First-principles data

As measured, Au (phase not stated) has a Poisson's ratio of 0.42 (form not known).
Task: estimate the PET-OMat-S (machine-learned potential) result for Au (I4/mmm).
Answer: stiffness matrix element C44 36.42 GPa and Poisson's ratio from the Hill-averaged bulk and shear moduli 0.454